Calculated properties

crystal  symmetry  case  functional  remark  result
Cr3 N2  -  (0001) film, about 7 Å thick, with P for the outermost N  DFT (PBEsol)  -  mean distance to the nearest neighbour 1.926 Å; height between the outermost atoms 7.755 Å; distance from a replaced site to the nearest atom of the rest of the film 2.240 Å
trigonal ordered ZnS0.625Te0.375  P3m1, trigonal  cadmium substitutional on zinc (Cd_Zn) (site 6 of 8), 1 in 32  r²SCAN+SOC  -  substitution energy 0.18 eV
hexagonal As1 Se3 Sn1  P63mc, hexagonal  sheet, 2 layers  HSE06+D3(BJ)  -  density of states within about 0.2 eV of the Fermi level 0.423 states/eV per atom
tetragonal ordered MoGe0.75Si1.25  P4mm, tetragonal  tantalum substitutional on molybdenum (Ta_Mo) (site 4 of 4), 1 in 16  r2SCAN meta-GGA  -  density of states within about 0.4 eV of the Fermi level 0.174 states/eV per atom
FrNa2SbS4  I-42m  -  DFT (PBEsol)  -  electron effective mass 0.43 m_e
cubic Cr1 Nb3  Fm-3m, cubic  neutral niobium vacancy defect (Vac_Nb) (next to 4 Cr and 4 Nb), 32-atom cell  DFT-LDA  -  density of states within about 0.4 eV of the Fermi level 1.225 states/eV per atom
monoclinic Al2 Ca6 Ga1 La3 N3  C2/m, monoclinic  -  DFT (PBEsol)  -  density 3.888 g/cm³; mean distance to the nearest neighbour 2.629 Å; lattice constant a 12.15 Å; lattice constant b 6.823 Å; lattice constant c 8.482 Å; β of the conventional cell 92.13 °
orthorhombic YbF3 (ytterbium(III) fluoride)  Pnma, orthorhombic  (010) surface, 10.1 Å film  DFT (PBEsol)  -  work function 8.30 eV
orthorhombic Cr1 La1 Se3  Pnma, orthorhombic  (010) surface, 7.9 Å film  PET-OMat-S (machine-learned potential)  -  surface energy 0.65 J/m2
CdZnS2  Pna21  (100) surface, 10.2 Å film  DFT (PBEsol)  -  electron affinity 4.19 eV
PdRhSe3  R-3  -  N12  -  density of states within about 0.2 eV of the Fermi level 0.637 states/eV per atom
Ca6Si2SO  C2/m  -  PBEsol+D3  -  hole mass (harmonic mean over directions) 0.187 m_e; shear modulus (Hill average) 24.12 GPa; Young's modulus (Hill average) 62.85 GPa; Poisson's ratio (Hill average) 0.303; longitudinal speed of sound in a polycrystal 5.885 km/s; transverse speed of sound in a polycrystal 3.130 km/s
TaMo3Se6Te2  P3m1  Sb substituting for Mo (site 2 of 3), 1 in 9  r2SCAN meta-GGA  -  density of states within about 0.4 eV of the Fermi level 0.269 states/eV per atom; spin polarisation near the Fermi level -2.56 %; largest spin moment on one atom 0.359 μB
monoclinic Al1 Ga1 In1 N3  Cc, monoclinic  cadmium substitutional on indium (Cd_In), 1 in 6  HSEsol  doubtful: the k-mesh, or the interpolation on it, may be too coarse  calculated gap between filled and empty levels 0.000 eV
Nb3 Se2  -  sheet  r2SCAN meta-GGA  -  lattice constant a 3.408 Å; height between the outermost atoms 5.562 Å
monoclinic Ni7 Pd3  C2/m, monoclinic  neutral nickel vacancy defect (Vac_Ni) (site 1 of 4), 30-atom cell  r2SCAN meta-GGA  doubtful: the k-mesh, or the interpolation on it, may be too coarse  net spin moment of the cell 18.85 μB
tetragonal ordered CdSn0.5Si0.5As2  I-42m, tetragonal  -  r2SCAN meta-GGA  -  density of states within about 0.4 eV of the Fermi level 0.114 states/eV per atom
monoclinic Br1 H1 O1 Sr1  C2/m, monoclinic  (010) surface, 8.5 Å film  HSE06 hybrid DFT  -  calculated smallest direct gap 5.493 eV
monoclinic ordered Hf0.6Zr0.4S0.4Se1.6  Cm, monoclinic  -  HSE06+D3(BJ)  -  calculated band gap 1.17 eV
L21 TaCo2Al  -  iron substitutional on aluminum (Fe_Al), 1 in 8  DFT (PBEsol)  -  density of states within about 0.4 eV of the Fermi level 0.666 states/eV per atom; spin polarisation near the Fermi level -12.96 %; net spin moment of the cell 18.6 μB; largest spin moment on one atom 2.701 μB
P1 S2 Sc4 Si1  -  (100) film, about 10 Å thick, with In for the outermost Sc  DFT (PBEsol)  doubtful  density of states within about 0.2 eV of the Fermi level 0.206 states/eV per atom
Ca3PdIn3Ge2  P-62m  (10-10) surface, 12.6 Å film  DFT (PBEsol)  -  density of states within about 0.2 eV of the Fermi level 0.517 states/eV per atom
hexagonal Ge2 Pd6 Sb1  P-62m, hexagonal  (10-10) surface, 18.5 Å film  r2SCAN meta-GGA  -  mean distance to the nearest neighbour 2.533 Å; distance between the film's outermost nuclei 16.42 Å; shortest distance between two atoms 2.430 Å
ordered In0.5Ga0.5Te  -  nickel substitutional on indium (Ni_In) in a sheet, 1 in 9  vdW-DF-cx  doubtful: the moment doesn't fit the electron count, so bands are partly filled on this k-mesh  net spin moment of the cell 1.48 μB; largest spin moment on one atom 0.747 μB
tetragonal ordered PbSe0.5Te0.5  I41/amd, tetragonal  neutral selenium vacancy defect (Vac_Se), 32-atom cell  r2SCAN meta-GGA  -  mean outward shift of the defect site's first shell of neighbours 0.012 Å; largest shift of a host atom 0.133 Å
Ca2Ag  -  (10-10) film, about 7 Å thick, with Sr for the outermost Ca  DFT (PBEsol)  -  mean distance to the nearest neighbour 3.033 Å; height between the outermost atoms 6.063 Å; distance from a replaced site to the nearest atom of the rest of the film 3.160 Å
monoclinic Ba4 Br1 Ge1 I1 Te1  P2/m, monoclinic  -  SG4  -  bulk modulus 21 GPa
rhombohedral Ge4 Pd1 Pt2  R-3m, rhombohedral  -  GAM  doubtful: it includes the strain energy of another functional's geometry  formation energy -0.21 eV/atom
monoclinic S6 Se4 Sn3 Ti2  C2/m, monoclinic  sheet, 2 layers  HSE06+D3(BJ)  -  work function 6.15 eV
BaMgBiF  P4/nmm  -  HSE06 hybrid DFT  -  volume 27.0 Å³/atom
CoPt4  I4/m  -  PET-OMat-S (machine-learned potential)  -  lowest optical phonon at the zone centre (negative if imaginary) 91.38 cm⁻¹
monoclinic ordered Ba0.5Sr0.5SnSe2  P2/m, monoclinic  phosphorus substitutional on selenium (P_Se) (next to 1 Ba, 3 Sn and 2 Sr), 1 in 16  DFT (PBEsol)  -  substitution energy 1.94 eV